First-principles data

scalar-relativistic LDA predicts that an isolated pair of neutral Te and Re atoms (lowest electronic state found, classical scattering by the repulsive part of the potential, by centre-of-mass energy) (remark: not checked against measurements) has a transport cross section at 100 eV of 5.65 Å², a transport cross section at 300 eV of 3.70 Å², a transport cross section at 1000 eV of 2.13 Å² and a transport cross section at 3000 eV of 1.20 Å². rev-vdW-DF2 gives SiCl on Ru(0001) (slab cell with a surface area of 1.02 nm²) (remark: at best metastable in rev-vdW-DF2) a mean energy of formation per adspecies at a surface density of 12.8 nm⁻², relative to SiH₄(g), HCl(g) and H₂(g) of -1.76 eV. PBEsol predicts that the band of the wag of SiH2 bonded to C and Ge (mixed with the rock of CH3 bonded to Si; one mode per cell) at the reacting site after the step SiH3CH3(g) → SiH2CH3* + H* (at the two atoms of one dimer (bare Si and bare Ge)) on clean Si(001)-2×1 (2.4 nm² cell) (remark: the product may have lower forms) has a harmonic vibrational wavenumber ν̃ of 636 cm^-1. optB88-vdW//rev-vdW-DF2 predicts that loss of a C atom from CH₃C* to the Mo(110) surface, leaving CH₃* + C* (remark: the same calculation in rev-vdW-DF2 missed its lab check) has an activation barrier relative to the adsorbed reactant of 1.51 eV. r²SCAN+rVV10 predicts that a free-standing (011) film of 5 cation layers cut from polar orthorhombic (Pmn21) HfO2 (indexed on a 3.4 × 5.1 × 3.8 Å cell, bare, faces named by its polarization as cut) (remark: this method missed its lab check; the film left that phase as it relaxed, and what it became depends on the search) has an interlayer relaxation between cation layers 1 and 2 relative to the bulk (numbered from the positive polar surface) of 3.7 %, an interlayer relaxation between cation layers 2 and 3 relative to the bulk (numbered from the positive polar surface) of 3.3 %, an interlayer relaxation between cation layers 3 and 4 relative to the bulk (numbered from the positive polar surface) of 3.3 % and an interlayer relaxation between cation layers 4 and 5 relative to the bulk (numbered from the positive polar surface) of 3.7 %. r²SCAN+rVV10 predicts that a cluster of 2 iridium atoms on the (101) face of α-cristobalite SiO₂ bearing 4.9 silicon-bound CH₃ groups per square nanometer (remark: this method missed its lab check; reactions weren't searched for, so a lower one may exist) has a ΔE (surface-bond-breaking vs lowest-energy intact configuration) of -2.25 eV. r²SCAN-D4//PBE0-D3(BJ) gives the gas-phase reaction Pb(NEt2)4 → Pb(NEt2)3 + NEt2 (remark: not checked against measurements) a bond strength as the dissociation enthalpy at T = 298 K of 62.0 kJ/mol. B2GP-PLYP-D3(BJ)//ωB97X-D3(BJ) predicts that gas-phase negative ion formation via e⁻ + GeCl₂(NH₂) → GeCl(NH₂)⁻ + Cl (remark: not checked against measurements) has a thermochemical onset at 0 K of 1.41 eV. ωB97X-D3(BJ) predicts that the prereaction complex for the addition MoOF₄(g) + NH₃(g) → Mo(NH₂)(OH)F₄(g) (spin singlet) has a relative entropy at 298 K and 1 bar (vs. separated reactants) of -133.4 J/(mol K) and a sum of Hirshfeld charges on the atoms of the first reactant of -0.28 e. HSE06 ΔSCF on r²SCAN geometries predicts that an In atom (neighbours O at 2.13, 2.17, 2.19, 2.20 and 2.26 Å; H at 1.97 Å; nearest metal Zn at 3.14 Å; 1.97 Å from the defect) at an O vacancy holding one H (charge +1; as H on metal; the missing O was bonded to 3 In and 1 Ga; nearest metals In at 2.1 Å, In at 2.2 Å, Ga at 2.3 Å, In at 2.3 Å and Ga at 3.3 Å) in amorphous InGaZnO4 (remark: not checked against measurements; a learned potential made the glass; without the cell's charged background, about 0.2 eV higher per unit of positive charge) has an In 3d core-level binding energy shift relative to the In average in the defect-free film of 0.07 eV. ωB97M-V/SMD//B3LYP-D4 gives the cleavage of the Si–C bond in Si(OH)₃-CH₂CH₂SiH₃ (model cluster for SiC or SiCO) by aqueous OH⁻ (3 additional explicit water molecules, 1 M etchant, associative mechanism) (remark: this method missed its lab check) a Gibbs free energy of the reactant complex relative to the separated reactants at 25 °C of -13.6 kJ/mol, a G(TS1) − G(separated reactants) for Si–O formation at 25 °C of 53.1 kJ/mol, a G(adduct intermediate) − G(separated reactants) at 25 °C of 28.4 kJ/mol, a Gibbs free energy of TS2 (Si–C bond cleavage with H transfer) relative to the separated reactants at 25 °C of 130.7 kJ/mol and a Gibbs free energy of the product complex relative to the separated reactants at 25 °C of -105.3 kJ/mol. B2GP-PLYP-D3(BJ)//ωB97X-D3(BJ) gives the gas-phase dissociative ionization e⁻ + GeF4(py) → GeF4 + pyridine⁺ + 2 e⁻ (py: pyridine) (remark: not checked against measurements) a thermochemical onset at 0 K of 9.95 eV. DD-RSH-CAM predicts that the Y_Mg defect in MgO has a shortest Y–O separation, defect charge +1 of 2.18 Å and an off-center distance of the Y dopant, charge state +1 of 0.00 Å. PBEsol predicts that Zr₃Cu₄Si₆ (space group I4/mmm) (at the r2SCAN equilibrium geometry) has a ⟨vF⟩ of 5.90 ×10⁵ m/s. LAK on r²SCAN geometries predicts that an O atom (bonded to 1 Ga and 3 Zn; 3.75 Å from the defect) at interstitial H (charge -1; as H on metal; nearest metals Ga at 1.6 Å, Ga at 2.0 Å, Zn at 2.6 Å, Zn at 3.1 Å and In at 3.3 Å) in amorphous mixed oxide of indium, gallium and zinc in the atomic proportions 2:1:3 (remark: such values missed their lab check; a learned potential made the glass; usually not the lowest form at this charge) has a ¹⁷O C_Q of -2.39 MHz. harmonic transition-state theory on r²SCAN+rVV10//rev-vdW-DF2 gives dissociation of adsorbed Si₂ into 2 adsorbed Si atoms on Ir(111) (remark: the same calculation in rev-vdW-DF2 missed its lab check on barriers; an earlier saddle may be higher; a reactant or product has no intact minimum) a log₁₀(k_−1/s⁻¹), reverse step, per site with θ = 1 for each reacting adsorbate, T = 300 °C of 9.1. rev-vdW-DF2 predicts that the sublimation 1/4 Zn4(dmae)4(Me)4(s) → ZnC5H13NO(g) (molecular crystal, space group P42/n, 2 formula units per primitive cell) (remark: this method missed its lab check on differences between like compounds) has a ΔZPE of sublimation of -2.9 kJ/mol. ωB97X-D3(BJ) gives gaseous Mg(OH)⁺ (singlet, cation of: hydroxomagnesium) a zero-point vibrational energy of 0.321 eV. ωB97M-V//ωB97X-D3(BJ) predicts that the gas-phase dissociative ionization e⁻ + Al(allyl)3 → Al(allyl)2 + allyl⁺ + 2 e⁻ (remark: not checked against measurements) has a thermochemical onset at 0 K of 10.85 eV. HSE06+D3(BJ) gives near-interface V_O, amorphous HfO₂ on 1L WSe₂ (2.0 Å deep in the a-HfO₂ layer measured from interface 2, bonded to 3 Hf) (remark: one site in one model; this method missed its lab check) a Fermi contact coupling of 177Hf at the atom carrying the most spin, charge state +1 of 150.9 MHz. PBE0-D3(BJ)//ωB97X-D3(BJ) predicts that dissociative electron attachment to gas-phase OsO₃F yielding F⁻ and OsO₃ (remark: not checked against measurements) has a thermochemical onset at 0 K of -0.45 eV. rev-vdW-DF2 gives Al/Sc-terminated Al₃Sc(111) with one Sc atom 2.6 Å below the surface replaced by In (structural relaxation displaces indium from the site) (remark: this method missed its lab check on pure metals) an In-on-Sc defect formation energy E_f (chemical potentials: gas-phase InH₃ − 3/2 H₂ for In, elemental solid for Sc) of 0.56 eV and an impurity segregation energy, E(this site) − E(same site type 4.9 Å deep) of -0.79 eV. r2SCAN predicts that monoclinic P21/c HfO₂ with 18.8% cation-site Sb doping and 4.69% of O sites vacant for charge compensation (fully relaxed Hf₂₆Sb₆O₆₁ supercell, one special quasi-random structure) has a mean static dielectric constant at fixed strain of 21.1, a smallest eigenvalue of the static εr tensor at zero strain change of 17.9, an ε2^S (static, ε1^S ≤ ε2^S ≤ ε3^S, principal values) of 21.1 and a maximum principal value of the clamped static dielectric tensor (constant strain) of 24.3. BEEF-vdW on rescaled rev-vdW-DF2 geometries gives W in place of one Cu atom in the top plane of the Cu(110) surface (remark: the same calculation in rev-vdW-DF2 missed its lab check on pure metals; magnetic, but relaxed without spin) a substitution energy of W for Cu relative to bulk W and bulk Cu of 3.65 eV and an impurity segregation energy, E(this site) − E(same site type 3.7 Å deep) of 1.49 eV.